{"compound": "bixbyite In2O3", "space_group": "#206", "system": "Ni at an interstitial site, charge +4", "method": "r2SCAN", "distance from Ni to O (the 6 nearest O) [Å]": 1.92, "stretching force constant between Ni and O (the 6 nearest O) [eV/Å²]": 7.1}